DFT-HSE06 run on diamond (C), complex formed by a substitutional N impurity and a substitutional O impurity (NC–OC), charge 0, spin 1/2, about Cs symmetry, nucleus: C with 4 C at 1.54 to 1.55 Å, 2.51 Å from the atom with the most spin, mean of 2 alike finished: principal ¹³C hyperfine value (smallest in size) = 13.2 MHz, principal ¹³C hyperfine value (middle in size) = 13.8 MHz, principal ¹³C hyperfine value (largest in size) = 17.9 MHz, core-polarization part of the isotropic ¹³C hyperfine coupling = -0.93 MHz